Simulation summary

Formula & Symmetry & System & Theory & Remark & Result \\
\hline
Li2HfCl6 & R-3 & -2% uniaxial strain along [11-20] & optB88-vdW & - & E(ε) − E(0) 1.348 meV per atom; σ (uniaxial, tension positive) -0.996 GPa \\
RbYIn2F6 & #146 & under 1.5 GPa pressure & GGA-PBEsol & - & V/N 18.9 Å³ per atom \\
LiSmS2 & #166 & under +1.12% shear between [0001] and [11-20] & GGA-PBEsol & - & net magnetization 1.25 μB/atom \\
CdI2-type SnSe2 & - & ε = +2.25% along [1-100], all other strain components zero & rVV10 & - & E(ε) − E(0) 3.772 meV per atom; σ (uniaxial, tension positive) 1.939 GPa \\
ordered Mg0.5Zn0.5TlF3 & #225 & - & WC & - & calculated electronic band gap 3.91 eV \\
Cu3Au-type Pt3Ge & - & - & HSE & - & calculated electronic band gap 0.00 eV \\
K4Ca2Cd2BiSb3 & #42 & - & HSE & - & calculated electronic band gap 1.10 eV \\
WRu3 & #123 & - & GGA-PBEsol & - & electron-phonon resistivity at 300 K 16.4 uOhm cm \\
HfSnSe2Te2 & #6 & - & optB88-vdW & - & ΔH_f -0.69 eV atom⁻¹ \\
TiV2TaC4 & #160 & - & PET-OMat-S (machine-learned potential) & without LO-TO splitting & ω_max(Γ) 695 1/cm \\
TaNb & Fd-3m & - & r²SCAN & - & unit cell dimension a 6.607 Å; theoretical density 12.62 g/cc; ⟨d_NN⟩ 2.861 Å \\
La3SbAs2 & #71 & - & r²SCAN & without LO-TO splitting & ω_max(Γ) 157 1/cm \\